With PET-MAD-S 1.6 (machine-learned potential), we obtain for LiYTe₂ (P3m1, No. 156) a frequency of the lowest Γ-point optical mode (negative values denote imaginary frequencies) of 77.94 cm^-1.
Calculations on MnPt₂ (Immm, No. 71) with PBEsol (remark: not the ground state) yield a frequency of the lowest Γ-point optical mode (negative values denote imaginary frequencies) of 96.75 cm^-1.